Simulation summary

Compound & Space group & System & Functional & net magnetic moment μ [Bohr magnetons per atom] \\
\hline
TiVPb2S8 & P-3m1 & - & rVV10 & 0.09 \\
BaOsF6 & R-3m, #166 & at 5 GPa & r²SCAN+D3(BJ)-ATM & 0.25 \\
Sr2Ni3O5 & Cmmm, #65 & - & DFT-LDA & 0.13 \\
Zn3CuO4 & P-43m, #215 & - & DFT-LDA & 0.11 \\